Computed values

compound	space group	theory	mean atomic volume [A^3/atom]
BaMg$_3$Te$_4$	Pm-3m, #221	HSE06	31.6
Ti2W3	R-3m	MACE-MPA-0 (machine-learned potential)	16.2